| Compound | System | Method | Remark | Areal density of contacts from the film's O to the electrode's W [per nm²] | Shortest length of contacts from the film's O to the electrode's W [Å] | Mean length of contacts from the film's O to the electrode's W [Å] | Areal density of contacts from the film's Zr to the electrode's W [per nm²] | Shortest length of contacts from the film's Zr to the electrode's W [Å] | Mean length of contacts from the film's Zr to the electrode's W [Å] |
|---|---|---|---|---|---|---|---|---|---|
| ferroelectric orthorhombic (Pca2_1) Hf0.5Zr0.5O2(001) sandwiched between short-circuited W(001) electrodes | 8 cation planes thick, ordered alloy, bcc W strained to fit the film, abrupt single-domain model, polarization counted from cubic fluorite, at the interface that the polarization points toward | r2SCAN+rVV10 | not checked against measurements; the electrode is strained by up to 5.2% | 9.5 | 2.04 | 2.18 | 17.0 | 2.79 | 3.37 |